PBEsol gives monoclinic CoPt<sub>3</sub>Si<sub>4</sub> [Pm, monoclinic] (+0.5% biaxial strain parallel to (001)) a density of states within about 0.2 eV of the Fermi level of 0.264 states/eV per atom, an energy relative to the unstrained cell of 0.728 meV/atom and a mean in-plane stress, positive in tension of 1.669 GPa.